{"formula": "Y2Ni2B2CN", "sg": "P4mm", "xc": "r²SCAN", "compression modulus [GPa]": 178}
{"formula": "Mg2NiCuGe2", "sg": "Ibam", "xc": "r²SCAN", "compression modulus [GPa]": 87}
{"formula": "Ba4SrS5", "sg": "Immm", "xc": "r2SCAN+rVV10", "compression modulus [GPa]": 48}
{"formula": "SrNb(BO3)2", "sg": "P-1", "xc": "r²SCAN", "compression modulus [GPa]": 111}
{"formula": "CaCoF5", "sg": "C2/m", "xc": "r2SCAN+U", "compression modulus [GPa]": 46}
{"formula": "Y2Pt", "sg": "Pnma", "xc": "r²SCAN", "compression modulus [GPa]": 74}
{"formula": "SrMg3Pd2", "sg": "P6/mmm", "xc": "r²SCAN", "compression modulus [GPa]": 58}
{"formula": "Mn2PdS4", "sg": "Fd-3m", "xc": "r²SCAN", "compression modulus [GPa]": 81}
{"formula": "RbSbSe2", "sg": "P-1", "xc": "r2SCAN+rVV10", "compression modulus [GPa]": 19}
{"formula": "PdCu4Au", "sg": "F-43m", "xc": "r²SCAN", "compression modulus [GPa]": 162}
{"formula": "CoRh2Al3", "sg": "P4/mmm", "xc": "r²SCAN", "compression modulus [GPa]": 205}
{"formula": "MgCu5Au6", "sg": "Immm", "xc": "r²SCAN", "compression modulus [GPa]": 144}
{"formula": "La2CoNi3", "sg": "R-3m", "xc": "r²SCAN", "compression modulus [GPa]": 94}
{"formula": "Nb2NiGe", "sg": "P21/m", "xc": "r²SCAN", "compression modulus [GPa]": 195}
{"formula": "Bi2MgSe4", "sg": "R-3m", "xc": "r2SCAN+rVV10", "compression modulus [GPa]": 37}
{"formula": "Nb2Fe3Al", "sg": "P63/mmc", "xc": "r²SCAN", "compression modulus [GPa]": 164}
{"formula": "CuAuSeS3", "sg": "P21/m", "xc": "r²SCAN", "compression modulus [GPa]": 43}
{"formula": "Ta4GaC3", "sg": "P63/mmc", "xc": "r²SCAN", "compression modulus [GPa]": 254}
{"formula": "BaPd2In9", "sg": "P6/mmm", "xc": "r²SCAN", "compression modulus [GPa]": 54}
{"formula": "Mg2CdO3", "sg": "P-3m1", "xc": "r²SCAN", "compression modulus [GPa]": 158}
{"formula": "NiIrIn2", "sg": "P4/mmm", "xc": "r²SCAN", "compression modulus [GPa]": 163}
{"formula": "Ta4GaC2S", "sg": "P-6m2", "xc": "r²SCAN", "compression modulus [GPa]": 209}
{"formula": "SrTaO2N", "sg": "Pmc21", "xc": "r²SCAN", "compression modulus [GPa]": 166}
{"formula": "Au2Al", "sg": "Pnma", "xc": "r²SCAN", "compression modulus [GPa]": 136}